{"formula": "a shorted capacitor of polar (Pca21) Hf0.5Zr0.5O2 (111) between Ru(0001) electrodes", "case": "6 cation planes thick, ordered alloy, hcp Ru strained to fit the film, abrupt single-domain model, polarization counted from cubic fluorite, polarized from bottom to top, with one O vacancy just under cation plane 3 from the bottom (by its place in the cubic fluorite), on a site that is fourfold in the bulk, one per 45 Å², neutral cell", "xc": "RPBE on r2SCAN+rVV10 geometries", "remark": "not checked against measurements", "vacancy formation energy (relative to O2 at 0 K, uncorrected) [eV]": 5.51}
{"formula": "shorted metal-ferroelectric-metal structure of Pca2_1 Hf0.5Zr0.5O2(001) with Ti-terminated TiN(111) as top and bottom electrodes", "case": "8 cation planes thick, ordered alloy, rock-salt TiN strained to fit the film, abrupt single-domain model, polarization counted from cubic fluorite, polarized from bottom to top, with one O vacancy between cation planes 3 and 4 from the bottom, on a site that is threefold in the bulk, one per 79 Å², neutral cell", "xc": "PBEsol on r2SCAN+rVV10 geometries", "remark": "not checked against measurements; the film became distorted at an interface", "vacancy formation energy (relative to O2 at 0 K, uncorrected) [eV]": 6.31}
{"formula": "a shorted capacitor of polar (Pca21) Hf0.5Zr0.5O2 (111) between Rh(111) electrodes", "case": "6 cation planes thick, ordered alloy, fcc Rh strained to fit the film, abrupt single-domain model, polarization counted from cubic fluorite, polarized from bottom to top, with one O vacancy in the outermost layer at the bottom interface, one per 45 Å², neutral cell", "xc": "PBEsol on r2SCAN+rVV10 geometries", "remark": "not checked against measurements", "vacancy formation energy (relative to O2 at 0 K, uncorrected) [eV]": 2.84}